{"formula": "cubic zirconium mononitride", "case": "+2.4% equibiaxial strain in (001)", "xc": "DFT-r2SCAN", "remark": "without LO-TO splitting", "highest zone-center phonon frequency [cm⁻¹]": 505}
{"formula": "tetragonal lead titanium oxide", "sg": "P4mm, tetragonal", "xc": "DFT-HSE06", "calculated smallest direct gap [eV]": 3.465}